Task: estimate the HSE06-D3//r2SCAN+rVV10 result for atomic O adsorbed on GaN(0001), with OH on three in four of the top Ga atoms and H2O on the rest (coverage 0.95 per nm²) (remark: not checked against measurements; the slab has an unscreened polarization field; the surface is metastable, as it has a lower form; a bond of the surface opens).
Answer: adsorption energy (negative if bound) -1.78 eV and adsorption energy with respect to 1/2 O2(g) 0.93 eV

Task: estimate the r2SCAN-D4//ωB97X-D3(BJ) result for gaseous CuH (name: copper monohydride) (remark: not checked against measurements).
Answer: vertical ionization energy 9.46 eV, IP_ad 9.46 eV, EA_v 0.56 eV, adiabatic electron affinity (AEA) 0.58 eV and vertical detachment energy of the anion 0.64 eV

Task: estimate the r2SCAN+rVV10 result for NaCl-type ZnO with 8.33% Li and 8.33% Ga substitution on the cation sublattice (relaxed lattice parameters and positions (zero stress), one Zn40Li4Ga4O48 SQS, no configurational averaging).
Answer: volume per cation site 18.99 Å³

Q: What does PBEsol ΔSCF on r2SCAN+rVV10 geometries give for a surface O atom (bonded to Si, and to Hf of the adsorbate; 0.3 Å below the adsorbate-free surface's top heavy atom) beside the adsorbed product of the step O-Hf(NEtMe)3* + H2 → O-HfH(NEtMe)2* + HNEtMe (earlier: Hf(NEtMe)4 binds at O-H and loses NEtMe as HNEtMe) on α-cristobalite SiO2(101) with 4.9 single silanols per nm² (coverage 0.61 per nm²) (remark: its lab check passed, but had no case like this; the product may have lower forms)?
A: The E_B(O 1s) (adsorbate-free surface E_vac = 0, calibrated to one experimental line) is 536.54 eV and the O 1s CLS relative to the substrate component is -1.41 eV.

Task: estimate the r2SCAN ΔSCF on r2SCAN+rVV10 geometries result for a C atom (bonded to 3 H and N; one of 2 alike) of intact adsorbed HNMe2 on TiN(111) with a mixed O/OH termination (O:OH = 2:1) filling all sites of the next N layer (coverage = 1.08/nm2) (remark: its lab check passed, but had no case like this; an idealized termination; at best metastable, as a reacted form is lower; the hole is probably overscreened in this small cell).
Answer: carbon 1s electron binding energy below the Fermi level after calibration against a single experimental peak 287.48 eV

Q: What does r2SCAN-D4//ωB97X-D3(BJ) give for gaseous IrFCl2⁺ (doublet, cation of: dichlorofluoroiridium) (remark: a ground state's spin is unsure)?
A: The quartet–doublet electronic energy gap (E_Q − E_D) is -0.03 eV.

Task: estimate the r2SCAN result for F_O in amorphous Ga-Zn oxide (Ga:Zn = 1:1) (on a host O site, original nearest neighbours Ga (1.83 Å), Ga (1.84 Å) and Zn (1.98 Å)) (remark: a learned potential made the glass; not checked against measurements; one site in one model).
Answer: E_c − ε(+/-) -0.36 eV

Task: estimate the r2SCAN on HSE06 geometries result for a V_O-Ti_Hf pair in monoclinic hafnium(IV) oxide [#14] (charge -2, spin 1, on the O site with 4 Hf at a mean 2.20 Å, about C1 symmetry, nucleus: Ti with 6 O at 2.13 to 2.29 Å, part of the defect and with the most spin) (remark: not checked against measurements; the sign means little, as η is near 1).
Answer: ⁴⁷Ti quadrupolar coupling constant 16.6 MHz

Q: What does r2SCAN molecular dynamics give for the recoil ejection of SiCl from the surface of (111) face of silicon with Cl at a coverage of 7.8 nm⁻² substituting for H in an original termination of one H per outermost atom (SiCl group with 3 Si–Si bonds to the solid and its Si at 2.06 Å below the outermost atom, launched as a whole with 8.435 eV along the outward normal, 1.15 nm² surface cell, T = 0 K, single trajectory)?
A: The potential energy change at 10.16 fs is 0.83 eV, the potential energy change at 21.43 fs is 2.54 eV, the potential energy change at 36.61 fs is 4.56 eV, the potential energy change at 53.55 fs is 5.82 eV, the potential energy change at 78.44 fs is 6.31 eV and the potential energy change at 106.33 fs is 7.10 eV.

Q: What does DD-RSH-CAM give for Ti_C in zinc-blende carborundum (remark: a lower state may be missing; this method missed its lab check on levels)?
A: The emission linewidth at 300 K for hole capture by the +1 charge state is 0.32 eV.

Task: estimate the scalar-relativistic MP2 result for an isolated neutral Ge–Os atom pair (energy: CM frame, scattering: classical, potential: repulsive part, state: lowest found) (remark: not checked against measurements; less sure, as one determinant describes the pair poorly).
Answer: MTCS at 100 eV 4.56 Å²

Q: What does r2SCAN on r2SCAN+rVV10 geometries give for an O atom (in OH; bonded to H, and to 3 Co of the surface) of reacted MeSO3H (split into CH3O2S (on Co) and OH (on Co)) on clean Co(0001) (coverage = 1.19/nm2) (remark: other products may be lower)?
A: The ground-state Bader charge of O is -1.27 e, the final-state partial charge on O from Bader analysis, including the charge of the core hole is -0.86 e and the number of electrons gained by the adsorbate on core-hole formation from Bader analysis, which overestimates the charge transfer is 0.50.

Q: What does ωB97M-V//ωB97X-D3(BJ) give for the reaction PHCl(g) + e⁻ → PH⁻(g) + Cl(g) (remark: not checked against measurements)?
A: The 0 K thermochemical threshold energy is 2.39 eV.

Q: What does r2SCAN+rVV10 give for a shorted capacitor of polar (Pca21) Hf0.5Zr0.5O2 (001) between N-ended TaN(111) electrodes (8 cation planes thick, ordered alloy, rock-salt TaN strained to fit the film, abrupt single-domain model, polarization counted from cubic fluorite, polarity named as it started, planes counted from the interface that the polarization points away from) (remark: not checked against measurements; the film didn't stay uniform, so its phase and any polarization are only the starting ones; an electrode reconstructed)?
A: The local density of states at the Fermi energy in cation plane 7 is 0.00052 per eV per cation and the local density of states at the Fermi energy in cation plane 8 is 0.014 per eV per cation.

Q: What does B3LYP-D4/C-PCM give for the fourth transition state in the aqueous cleavage of the Si-N bond of Si(OSiH3)2(NH2)-NHSiH3 (a cluster model of silicon oxynitride) by HF2⁻ (3 further explicit waters, etchant at 1 mol/L, associative path; at this point: H transfer)?
A: The Si-N bond distance (bond to the leaving group) is 2.026 Å and the unsigned wavenumber of the imaginary mode is 911 cm-1.

Task: estimate the LAK on r2SCAN geometries result for an O atom (bonded to 3 In and 1 Zn; 3.20 Å from the defect) at an O vacancy holding one H (charge +1; as H on metal; the missing O was bonded to 4 In; nearest metals In at 2.0 Å, In at 2.2 Å, In at 2.8 Å, In at 3.0 Å and In at 3.6 Å) in amorphous In-Zn oxide (In:Zn = 5:1) (remark: such values missed their lab check; a learned potential made the glass; the sign means little, as η is near 1).
Answer: electric quadrupole coupling constant C_Q of the O-17 nucleus -2.46 MHz

Task: estimate the PBE0-D3(BJ)//ωB97X-D3(BJ) result for the gas-phase bond fission of MoBr2 yielding MoBr + Br (remark: not checked against measurements).
Answer: BDE at 0 K 3.29 eV

Q: What does r2SCAN+rVV10 give for the short-circuited MoN/wz-GaN/MoN heterostructure (N-terminated electrodes, all layers (0001)-oriented) (NiAs-structure MoN strained onto a film of 8 cation planes, atomically abrupt contacts, single-domain state, plane numbering follows the polarization direction) (remark: not checked against measurements; an electrode reconstructed)?
A: The local density of states at the Fermi energy in cation plane 7 is 0.0070 per eV per cation and the local density of states at the Fermi energy in cation plane 8 is 0.012 per eV per cation.

Q: What does HSE06 (partly with r2SCAN force constants) + T-matrix and Boltzmann transport give for Hf_Zn in zinc monoxide (charge state +2, free-carrier scattering neglected, directionally averaged) (remark: the same calculation in r2SCAN missed its lab check on dopants that give free carriers; the defect's scattering is probably a little low; the change in the bonds probably reaches beyond the atoms calculated)?
A: The lattice thermal conductivity (LTC) with 1 × 10^17 defects/cm^3 at T = 300 K is 54.0 W/(m·K), the κ_L at 300 K with 1 × 10¹⁸ defects/cm³ is 52.8 W/(m·K), the lattice thermal conductivity κ_l (300 K, 1e19 defects/cm³) is 46.5 W/(m·K), the κ_ph (T = 300 K, N_def = 1 × 10²⁰ cm⁻³) is 27.9 W/(m·K) and the 300 K lattice thermal conductivity at a defect density of 1E21 cm-3 is 10.0 W/(m·K).

Task: estimate the PBEsol + Landauer transport result for the (411) twin boundary in C11b MoSi2 (remark: the same calculation in r2SCAN missed its lab check on pure metals' clean boundaries; sensitive to the cell, as the crystal has few channels).
Answer: area-normalized resistance 30.6 fΩ m², average probability of electron reflection 79.0 % and Landauer conductance divided by cross-sectional area 0.02581 ×10¹⁵ S/m²

Q: What does r2SCAN give for a Zn atom (bonded to 4 O; 3.50 Å from the defect) at an O vacancy (charge 0; the missing O was bonded to 1 In, 1 Ga and 2 Zn; nearest metals Ga at 1.7 Å, In at 1.8 Å, Zn at 1.9 Å, Zn at 2.8 Å and Zn at 2.9 Å) in a-InGaZnO (In:Ga:Zn = 5:1:6) (remark: not checked against measurements; a learned potential made the glass; with the core hole its sign may differ)?
A: The Zn 1s XPS binding energy shift (initial-state approximation) referenced to the mean of all Zn sites in the defect-free film is -0.12 eV and the initial-state Zn 1s core-level binding energy shift relative to the same atom in the defect-free structure is 0.19 eV.

Task: estimate the vdW-DF2 result for distorted cubic TaN(100), bare, with adsorbed SF6 (coverage 0.65 per nm², reacted: split into SF2 (on Ta) and 4 × F (on Ta), 4 S-F bonds opened) (remark: the thin slab distorts; the surface is metastable, as it has a lower form).
Answer: min. d(F–Ta), adsorbate F to surface Ta 1.93 Å

Q: What does r2SCAN give for an O atom (bonded to 1 In, 1 Ga and 1 Zn; 2.54 Å from the defect) at interstitial H (charge -1; as H on metal; nearest metals Ga at 1.6 Å, Zn at 1.7 Å, Ga at 2.5 Å, Ga at 3.0 Å and In at 3.0 Å) in amorphous In-Ga-Zn oxide (In:Ga:Zn = 2:3:1) (remark: not checked against measurements; a learned potential made the glass; usually not the lowest form at this charge; includes a lasting rearrangement of the glass; without the cell's charged background, about 0.2 eV higher per unit of positive charge; with the core hole its sign may differ)?
A: The O 1s XPS binding energy shift (initial-state approximation) referenced to the mean of all O sites in the defect-free film is -0.48 eV and the initial-state O 1s core-level binding energy shift relative to the same atom in the defect-free structure is -0.21 eV.

Q: What does RPBE on r2SCAN geometries give for Al diffusion by exchange with a vacancy in hexagonal molybdenum monophosphide [#187] (replacing molybdenum, with a molybdenum-site vacancy as its partner) (remark: not checked against measurements; a structure wasn't relaxed in its final electronic state)?
A: The E_b(solute–vacancy), with E_b > 0 for attraction is 0.23 eV.